Computed values

At the B3LYP-D4/C-PCM level, the aqueous cleavage of the Si-C bond of Si(OH)2F-CH3 (a cluster model of a low-k organosilicate) by NH2O⁻ (3 further explicit waters, etchant at 1 mol/L, associative path) (remark: this method missed its lab check; B3LYP-D4 and ωB97M-V disagree, so the saddle may be misplaced) shows an increase in Gibbs energy at 25 °C across the pair of points setting the barrier in ωB97M-V of 178.8 kJ/mol. According to B3LYP-D4/C-PCM, the reaction Si(SiH3)(OH)2-SiH3 + HF2⁻ (Si-Si cleavage, aqueous, Si cluster model) (no explicit water beyond the model, etchant concentration 1 mol·L⁻¹, associative mechanism) (remark: this method missed its lab check; with so few waters the barrier may be far off) has an increase in Gibbs energy at 25 °C across the pair of points setting the barrier in ωB97M-V of 60.0 kJ/mol. According to B3LYP-D4/C-PCM, the aqueous cleavage of the Ge-H bond of GeH(SiH3)2-H (a cluster model of SiGe) by water (helped by NH3) (3 further explicit waters, etchant at 1 mol/L, direct path with no adduct) (remark: this method missed its lab check; ωB97M-V's barriers for Ge and SiGe are far above those from measured etch rates) has an increase in Gibbs energy at 25 °C across the pair of points setting the barrier in ωB97M-V of 144.5 kJ/mol. At the B3LYP-D4/C-PCM level, Sn–O bond cleavage in SnF3-OSn(OH)3 (a cluster model of SnO2) by HF2⁻ in aqueous solution (3 extra explicit H2O, [etchant] = 1 M, incoming ligand coordinates to the metal first) (remark: this method missed its lab check; the metal has fewer neighbors than in many solids, so may react far more easily than its film; the metal may hold too few waters; ωB97M-V's barriers on metals are below measured ones; forms with a further bridge, which can be much lower, were left out) shows an increase in Gibbs energy at 25 °C across the pair of points setting the barrier in ωB97M-V of 85.5 kJ/mol. At the B3LYP-D4/C-PCM level, aqueous Si–N hydrolysis of the SiF3-N(SiH3)2 cluster model of SiN_x with water as the attacking species (neat H₂O, associative path, 6 added explicit H₂O) (remark: this method missed its lab check; the vibrations don't confirm a saddle; ωB97M-V's Si-N barriers are far below those from measured etch rates) shows an increase in Gibbs energy at 25 °C across the pair of points setting the barrier in ωB97M-V of 33.9 kJ/mol. According to B3LYP-D4/C-PCM, F⁻/NH4⁺ attack on the Si–O bond of Si(NH2)2(OH)–OSiH3 (SiON cluster model) in water (3 more waters included explicitly, 1 mol dm⁻³ etchant with its components already associated, proceeds associatively) (remark: this method missed its lab check; probably overstates the barrier, as another protonated group would leave first) has an increase in Gibbs energy at 25 °C across the pair of points setting the barrier in ωB97M-V of 52.5 kJ/mol. At the B3LYP-D4/C-PCM level, the aqueous oxidation of the Si-H bond of SiH(GeH3)2-H (a cluster model of SiGe) by H2O2 with HF (3 further explicit waters, etchant at 1 mol/L, its parts already together, multistep oxidation) (remark: this method missed its lab check) shows an increase in Gibbs energy at 25 °C across the pair of points setting the barrier in ωB97M-V of 133.1 kJ/mol. According to B3LYP-D4/C-PCM, aqueous HF2⁻ attack on the Si-H bond of Si(SiH3)2(OH)-H, a cluster model of silicon, in the presence of NH4⁺ (3 more waters included explicitly, 1 mol dm⁻³ etchant with its components already associated, proceeds associatively) (remark: this method missed its lab check) has an increase in Gibbs energy at 25 °C across the pair of points setting the barrier in ωB97M-V of 78.5 kJ/mol.